DFT results

According to r²SCAN, RbSrBiBr6 [P312] has a density of 3.804 g/cm³, a mean distance to the nearest neighbour of 2.964 Å, a lattice constant a of 7.709 Å, a lattice constant c of 7.306 Å and a mean distance from the Rb site to its 6 nearest neighbours of 3.462 Å.

At the r²SCAN level, Rb$_{6}$Te$_{2}$SeS [P3] shows a density of 3.503 g/cm³, a mean distance to the nearest neighbour of 3.236 Å, a lattice constant a of 9.162 Å, a lattice constant c of 5.732 Å and a mean distance from the Rb site to its first shell of neighbours of 3.942 Å.

At the r²SCAN level, NiIr$_{3}$Co$_{4}$ [C222] shows a density of 14.71 g/cm³, a mean distance to the nearest neighbour of 2.553 Å, a lattice constant a of 5.199 Å, a lattice constant b of 7.316 Å, a lattice constant c of 5.171 Å and a mean distance from Ir to its 12 nearest neighbours of 2.594 Å.

At the r²SCAN level, LaTaNbCu$_{2}$ [I$\bar{4}$m2] shows a density of 9.155 g/cm³, a mean distance to the nearest neighbour of 2.737 Å, a lattice constant a of 3.943 Å, a lattice constant c of 12.60 Å and a mean distance from the Cu site to its 5 nearest neighbours of 2.682 Å.

According to r²SCAN, AgHg$_{2}$InSe$_{2}$S$_{2}$ [Cm] has a density of 6.510 g/cm³, a mean distance to the nearest neighbour of 2.553 Å, a lattice constant a of 15.59 Å, a lattice constant b of 4.248 Å, a lattice constant c of 7.306 Å and a β of the conventional cell of 116.9 °.

At the r²SCAN level, TiRhCuGa [F$\bar{4}$3m] shows a density of 8.549 g/cm³, a mean distance to the nearest neighbour of 2.617 Å, a lattice constant a of 6.043 Å and a mean distance from the Ga site to its 8 nearest neighbours of 2.617 Å.

At the r²SCAN level, Cu$_{2}$InCoSe$_{4}$ [I$\bar{4}$2m] shows a density of 5.707 g/cm³, a mean distance to the nearest neighbour of 2.411 Å, a lattice constant a of 5.640 Å, a lattice constant c of 11.28 Å and a mean distance from the Co site to its 4 nearest neighbours of 2.376 Å.

At the r²SCAN level, V$_{6}$N$_{2}$O [P$\bar{3}$1m] shows a density of 6.175 g/cm³, a mean distance to the nearest neighbour of 1.998 Å, a lattice constant a of 4.936 Å, a lattice constant c of 4.457 Å and a mean distance from the V site to its 3 nearest neighbours of 2.008 Å.